OH⁻ attack on Si(SiH3)(OH)2-H (a cluster representing silicon) with Si–H cleavage in water, 3 additional explicit H₂O, etchant at 1 mol L⁻¹, associative reaction path by ωB97M-V/SMD//B3LYP-D4 (remark: this method missed its lab check) → electronic energy of the product complex relative to the separated reactants -145.2 kJ/mol
Si–N bond cleavage by H3PO4 together with H3O⁺ in the silicon nitride cluster model Si(NH2)3-NHSiH3 in aqueous solution, 1 M pre-complexed etchant, +3 explicit H2O, associative route by ωB97M-V/SMD//B3LYP-D4 (remark: this method missed its lab check) → electronic energy of the product complex relative to the separated reactants -217.8 kJ/mol
F⁻ attack on a Si(OH)F2-OSi(OH)3 cluster representing SiO2 with Si–O bond rupture in aqueous medium, 3 additional explicit H₂O, etchant at 1 mol L⁻¹, associative reaction path by ωB97M-V/SMD//B3LYP-D4 (remark: this method missed its lab check) → electronic energy of the product complex relative to the separated reactants -105.5 kJ/mol
aqueous cleavage of the Si-O bond of Si((CH2)3NH2)(OH)2-OSiH3 (a cluster model of a low-k film or a silane's monolayer) by HF with H3O⁺, 1 M pre-complexed etchant, +3 explicit H2O, associative route by ωB97M-V/SMD//B3LYP-D4 (remark: this method missed its lab check) → electronic energy of the product complex relative to the separated reactants -132.0 kJ/mol
F⁻ attack on a Ge(SiH3)(OH)2-SiH3 cluster representing SiGe with Ge–Si bond rupture in aqueous medium, 4 additional explicit H₂O, etchant at 1 mol L⁻¹, associative reaction path by ωB97M-V/SMD//B3LYP-D4 (remark: this method missed its lab check) → electronic energy of the product complex relative to the separated reactants -62.8 kJ/mol
the aqueous cleavage of the Si-O bond of Si(OSiH3)2(OH)-OSiH3 (a cluster model of SiO2) by H2O2 (keeping its O-O bond), 3 further explicit waters, etchant at 1 mol/L, associative path by ωB97M-V/SMD//B3LYP-D4 (remark: this method missed its lab check) → electronic energy of the product complex relative to the separated reactants -15.8 kJ/mol
reaction SiH(OH)2-SiH3 + OH⁻ (Si-Si cleavage, aqueous, Si cluster model), 3 additional explicit H₂O, etchant at 1 mol L⁻¹, associative reaction path by ωB97M-V/SMD//B3LYP-D4 (remark: this method missed its lab check) → electronic energy of the product complex relative to the separated reactants -189.7 kJ/mol
Ge–S bond oxidation in GeH2(OH)-SGeH3 (GeS2 cluster model) by aqueous H2O2, 1 M etchant, +3 explicit H2O, multi-step oxidation by ωB97M-V/SMD//B3LYP-D4 (remark: this method missed its lab check) → electronic energy of the product complex relative to the separated reactants -216.1 kJ/mol